Formula & Space group & Case & Theory & Remark & Result \\
\hline
Y2SnC & P63/mmc & -2.4% uniaxial strain along [11-20] & DFT (r2SCAN) & - & volume 22.2 Å³/atom \\
Mn$_3$FeZn$_2$Al$_2$ & Fmmm, no. 69 & - & DFT (r2SCAN) & - & formation energy -0.18 eV/atom \\
Mg$_3$Zn$_4$S$_5$Se$_2$ & R3m, no. 160 & - & MACE-MPA-0 (machine-learned potential) & - & bulk modulus 57 GPa \\
PdNi$_3$GeSi$_3$ & R3, no. 146 & under uniaxial strain of +2% in the [11$\bar{2}$0] direction & DFT (PBEsol) & - & volume 12.3 Å³/atom \\
CaCdPH & P6$_3$mc, no. 186 & under biaxial strain of +2% in the (0001) plane, other dimensions fixed & hybrid DFT (HSE06) & - & mean distance to the nearest neighbour 2.235 Å; shortest distance from P to its first shell of neighbours 2.615 Å; longest distance from P to its first shell of neighbours 2.615 Å \\
Sn$_3$CdS$_4$ & Pm$\bar{3}$m, no. 221 & with the lattice vectors of Sn$_3$ZnS$_4$ & DFT-LDA & - & bulk modulus 81 GPa \\
Sn$_3$Br$_4$I$_2$ & P$\bar{3}$m1, no. 164 & - & r2SCAN+rVV10 & - & electron effective mass 0.53 m_e \\
PrAg7O12 & Im-3 & +0.75% uniaxial strain along [110] & DFT (PBEsol) & 4f levels left out & computed band gap 0.00 eV \\
CrZrN2 & C2/m & spins parallel & DFT (PBEsol) & - & magnetic moment 0.54 μB/atom \\
TaCo5Zn4 & P4/mmm & - & MACE-MPA-0 (machine-learned potential) & - & volume 12.6 Å³/atom \\
AgAlTiSe$_4$ & I$\bar{4}$, no. 82 & with the lattice vectors of AgAlSnSe$_4$ & DFT (PBEsol) & - & hole mass (harmonic mean over directions) 1.037 m_e \\
Mg$_6$BiSbN & F$\bar{4}$3m, no. 216 & +1% (001) biaxial strain & DFT (r2SCAN) & - & density of states within about 0.2 eV of the Fermi level 0.426 states/eV per atom; energy relative to the unstrained cell 0.258 meV/atom; mean in-plane stress, positive in tension 0.209 GPa \\
NaHgSe & C2/m, no. 12 & - & DFT-LDA & - & computed smallest direct gap 1.115 eV \\
KLaO$_2$ & P6$_3$/mmc, no. 194 & under 10 GPa pressure & PET-OMat-S (machine-learned potential) & - & elastic constant C44 33.44 GPa; Poisson's ratio (Hill average) 0.312; longitudinal speed of sound in a polycrystal 5.571 km/s; transverse speed of sound in a polycrystal 2.913 km/s; elastic Debye temperature 378.6 K \\
Hf3AlAs & Cmcm & - & hybrid DFT (HSE06) & - & volume 20.9 Å³/atom \\
In$_7$P$_3$As$_3$Sb & Imm2, no. 44 & - & TM & doubtful: it includes the strain energy of another functional's geometry & formation energy -0.13 eV/atom \\